With r2SCAN, we obtain for monoclinic NpK2Rb3O6 (C2/m) an average QTAIM charge of Rb of 0.83 e, an average QTAIM charge of K of 0.83 e, an average QTAIM charge of Np of 2.86 e and an average QTAIM charge of O of -1.17 e. Calculations on Lu2Si2O7 (C2/m) with r2SCAN yield an average QTAIM charge of Lu of 2.27 e, an average QTAIM charge of Si of 3.33 e and an average QTAIM charge of O of -1.60 e. With r2SCAN, we obtain for rhombohedral Rh2NiBa (R-3m) an average QTAIM charge of Ba of 1.26 e, an average QTAIM charge of Ni of -0.13 e and an average QTAIM charge of Rh of -0.56 e. Calculations on tetragonal Zn2La5Si (I4/mcm) with r2SCAN yield an average QTAIM charge of La of 0.92 e, an average QTAIM charge of Zn of -1.33 e and an average QTAIM charge of Si of -1.95 e. With r2SCAN, we obtain for trigonal Mg12Ba2Si7 (P-3) an average QTAIM charge of Ba of 1.21 e, an average QTAIM charge of Mg of 1.52 e and an average QTAIM charge of Si of -2.95 e. With r2SCAN+rVV10, we obtain for Rb6Si2OS6 (P21/c) an average QTAIM charge of Rb of 0.81 e, an average QTAIM charge of Si of 2.88 e, an average QTAIM charge of O of -1.72 e and an average QTAIM charge of S of -1.49 e. With r2SCAN+U, we obtain for rhombohedral Rh3NiK2F12 (R-3m) an average QTAIM charge of K of 0.94 e, an average QTAIM charge of Ni of 1.52 e, an average QTAIM charge of Rh of 1.55 e and an average QTAIM charge of F of -0.67 e. Calculations on orthorhombic Ga6Co6Mg (Immm) with r2SCAN yield an average QTAIM charge of Mg of 1.65 e, an average QTAIM charge of Co of -0.24 e and an average QTAIM charge of Ga of -0.04 e. Calculations on Ag2CdSnSe2S2 (Fmm2) with r2SCAN+rVV10 yield an average QTAIM charge of Ag of 0.38 e, an average QTAIM charge of Cd of 0.88 e, an average QTAIM charge of Sn of 1.43 e, an average QTAIM charge of Se of -0.69 e and an average QTAIM charge of S of -0.84 e. With r2SCAN, we obtain for monoclinic RuYSi2 (P21/m) an average QTAIM charge of Y of 1.69 e, an average QTAIM charge of Ru of -1.46 e and an average QTAIM charge of Si of -0.12 e. Calculations on Sr4PaNp3N8 (R-3m) with r2SCAN yield an average QTAIM charge of Sr of 1.41 e, an average QTAIM charge of Pa of 2.42 e, an average QTAIM charge of Np of 1.99 e and an average QTAIM charge of N of -1.76 e. Calculations on monoclinic Zr2AgNa3Se6 (C2/m) with r2SCAN yield an average QTAIM charge of Na of 0.86 e, an average QTAIM charge of Ag of 0.42 e, an average QTAIM charge of Zr of 2.10 e and an average QTAIM charge of Se of -1.20 e. Calculations on monoclinic NbTa10 (C2/m) with r2SCAN yield an average QTAIM charge of Ta of -0.01 e and an average QTAIM charge of Nb of 0.12 e. With r2SCAN+rVV10, we obtain for triclinic C15H13ClN2OS (P-1) an average QTAIM charge of C of 0.19 e, an average QTAIM charge of H of 0.10 e, an average QTAIM charge of O of -1.15 e, an average QTAIM charge of N of -1.36 e, an average QTAIM charge of S of -0.07 e and an average QTAIM charge of Cl of -0.25 e. With r2SCAN+rVV10, we obtain for LaMg3Bi3 (P63/m) an average QTAIM charge of La of 1.55 e, an average QTAIM charge of Mg of 1.52 e and an average QTAIM charge of Bi of -2.04 e. Calculations on orthorhombic InNbTi3 (Cmcm) with r2SCAN yield an average QTAIM charge of Ti of 0.71 e, an average QTAIM charge of Nb of -1.01 e and an average QTAIM charge of In of -1.13 e. Calculations on monoclinic YSmRb2Se4 (P2/m) with r2SCAN+rVV10 yield an average QTAIM charge of Rb of 0.79 e, an average QTAIM charge of Sm of 1.89 e, an average QTAIM charge of Y of 1.98 e and an average QTAIM charge of Se of -1.36 e. Calculations on LaAgSn (P-6m2) with r2SCAN yield an average QTAIM charge of La of 1.47 e, an average QTAIM charge of Ag of -0.71 e and an average QTAIM charge of Sn of -0.77 e. Calculations on hexagonal dicobalt arsenide (P-62m) with r2SCAN yield an average QTAIM charge of Co of 0.21 e and an average QTAIM charge of As of -0.41 e. Calculations on Ba2CrO4 (P21/c) with r2SCAN+U yield an average QTAIM charge of Ba of 1.59 e, an average QTAIM charge of Cr of 1.90 e and an average QTAIM charge of O of -1.27 e. With r2SCAN, we obtain for Hg (Im-3m) an average QTAIM charge of Hg of 0.00 e. Calculations on hexagonal In3ZrSc5 (P63/mcm) with r2SCAN yield an average QTAIM charge of Sc of 1.27 e, an average QTAIM charge of Zr of 0.37 e and an average QTAIM charge of In of -2.24 e. With r2SCAN+U, we obtain for monoclinic VScSbO6 (C2/c) an average QTAIM charge of Sc of 2.20 e, an average QTAIM charge of V of 2.23 e, an average QTAIM charge of Sb of 3.06 e and an average QTAIM charge of O of -1.25 e. Calculations on hexagonal TiAlLa3Se7 (P63) with r2SCAN+rVV10 yield an average QTAIM charge of La of 1.84 e, an average QTAIM charge of Al of 2.24 e, an average QTAIM charge of Ti of 1.36 e and an average QTAIM charge of Se of -1.30 e.